Computed values

HISS gives vacant N site near the junction of Si3N4 with the (001) surface of Si (0.3 Å deep in a-Si3N4, measured from interface 1) (remark: one site in one model; the carrier is trapped on other atoms nearby; the defect moves or rebonds away from this site; the same calculation in HSE06 missed its lab check) a transition level above valence band of Si (0/-1) of 0.71 eV.

HSE06-D3(BJ) on r2SCAN+rVV10 geometries predicts that a bilayer of SnSSe (S-Sn-Se from the bottom) on PtSe2 sliding from AbC AbC to AbC BcA stacking (sites lettered from the bottom, anions in capitals, strained to a common lattice) (remark: not checked against measurements) has a change in the electrostatic potential step (vacuum above minus below) of -68.4 mV and a switchable 2D polarization (half the magnitude of the change in the vertical dipole per area) of 0.303 pC/m.

PW6B95-D3(BJ)//ωB97X-D3(BJ) gives the gas-phase protolysis Cu(dmap)2 + HN(CH3)2 → Cu(N(CH3)2)(dmap) + Hdmap (Hdmap: 1-dimethylamino-2-propanol, dmap: 1-dimethylamino-2-propoxide) (remark: the same calculation in ωB97M-V missed its lab check on transition metals' reaction enthalpies) a reaction enthalpy at 298 K of 93.4 kJ/mol.

r2SCAN meta-GGA gives a Zn atom (bonded to 4 O; 3.70 Å from the defect) at interstitial H (charge -1; as a hydroxyl; nearest metals Zn at 2.6 Å, In at 2.9 Å, In at 2.9 Å, Ga at 3.0 Å and In at 3.1 Å) in amorphous phase of In-Ga-Zn-O with 3:1:1 cation stoichiometry (remark: not checked against measurements; a learned potential made the glass; it may ionize in a larger cell; metals trap two of the electrons, and in HSE06 such forms are almost never as stable as charge +1; without the cell's charged background, about 0.2 eV higher per unit of positive charge; with the core hole its sign may differ) an initial-state Zn 1s binding-energy shift (relative to its element's mean in the defect-free film) of 0.22 eV and an initial-state Zn 1s binding-energy shift (relative to the same atom without the defect) of -0.11 eV.

PBEsol + non-self-consistent spin-orbit coupling on rescaled r2SCAN geometries gives a free-standing (101) slab, 0.38 nm thick, of W2N (I41/amd, tetragonal) (6-atomic-layer slab, W-terminated on both sides, each cut 0.94 Å above the next N/W layer) a density of states at the Fermi level of 0.954 states/(eV atom).

harmonic transition-state theory on rev-vdW-DF2 predicts that the reaction Al(C2H5)3* → Al(C2H5)2* + C2H5* on Al-terminated D0₂₃-ZrAl3(110) (remark: this method missed its lab check on barriers; it probably has a faster way to split; the saddle is mainly another motion than the bond's breaking; a reactant or product has no intact minimum; further bonds break past the saddle) has a log10 of the forward rate constant in s⁻¹ (200 °C) of 12.2, a log10 of the forward rate constant in s⁻¹ (300 °C) of 12.3, a log10 of the forward rate constant in s⁻¹ (400 °C) of 12.4 and a log10 of the reaction probability per collision from the gas (300 °C) of 0.0.

rev-vdW-DF2 predicts that the SiI2N(CH3)2* → SiIN(CH3)2* + I* elementary reaction on Si-terminated ZrSi2 ((021) facet, axes c < a < b) (remark: not checked against measurements) has a reaction energy (each species adsorbed separately) of -0.84 eV.

RPBE//rev-vdW-DF2 predicts that the reaction Co(iPr-amd)2* → Co(iPr-amd)* + iPr-amd* on Si-terminated CoSi2(111) precovered with 6.1 Co per nm² (1.49 nm² cell, iPr-amd: N,N'-diisopropylacetamidinate) (remark: the clean surface was searched harder than the layer; DFT didn't follow the whole path; may be bound too weakly, as this method favours another spin; it binds differently on the clean surface) has an energy of the transition state less that on the clean surface, both relative to the gas of -0.68 eV.

r2SCAN meta-GGA gives interstitial-type O defect near the boundary of non-crystalline Al2O3 on non-crystalline InGaZn4O7 (4.3 Å into the amorphous InGaZn4O7 from interface 1, bonded to 1 Ga + 1 In + 2 Zn at charge 0, bonded to 2 Al + 1 In + 1 Zn at charge -2) (remark: one site in one model; a metastable level in HSE06; the glass itself may hold the carrier; includes a wider rearrangement of the stack; not converged with the cell's size; its depth differs with its charge; the same calculation in HSE06 missed its lab check) a transition level above valence band of amorphous InGaZn4O7 (-1/-2) of 0.13 eV.

r2SCAN+rVV10 on rescaled r2SCAN geometries predicts that N hopping between interstitial positions in Ti2AlC (P63/mmc, hexagonal) (remark: not checked against measurements; reaching this path from the most stable site may cost more) has a migration barrier for diffusion in three dimensions (without zero-point energy) of 3.67 eV and a migration barrier for diffusion in three dimensions (with zero-point energy from r2SCAN) of 3.64 eV.

RPBE predicts that Ni on Ti's site next to a vacancy of Ti in alpha-Ti (P63/mmc) (in the lowest form on its migration path) (remark: a rival form or path lies close; the same calculation in PBEsol missed its lab check) has a lowest principal value of the elastic dipole (positive if it expands the crystal) of -13.1 eV, a middle principal value of the elastic dipole (positive if it expands the crystal) of -10.6 eV and a highest principal value of the elastic dipole (positive if it expands the crystal) of -6.1 eV.

r2SCAN on HSE06 geometries gives Ga substituting for Al paired with Mg substituting for Al (GaAl–MgAl) in theta-Al2O3 (charge +1, spin 1, on the Al site with 4 O at a mean 1.77 Å and the Al site with 6 O at a mean 1.93 Å, about C1 symmetry, nucleus: O with 2 Al at 1.83 to 1.97 Å and 1 Mg at 2.10 Å, 3.18 Å from the atom with the most spin) (remark: in a test radical the isotropic part was over 25% off the all-electron value) an isotropic ¹⁷O hyperfine coupling a of -37.4 MHz and an axial ¹⁷O hyperfine coupling b (A∥ = a + 2b) of -46.8 MHz.